DFT results

Mo Σ7 (321)[-111] symmetric tilt GB (bcc) containing Mn, lowest-energy site, one solute atom per 0.93 nm² | r2SCAN | shortest Mn-Mo distance from the solute 2.47 Å | Bader charge of the Mn solute 0.01 e | atomic magnetic moment of the Mn solute, Hirshfeld partitioning 2.87 μ_B | manganese solute atomic volume from Voronoi analysis 15.0 Å^3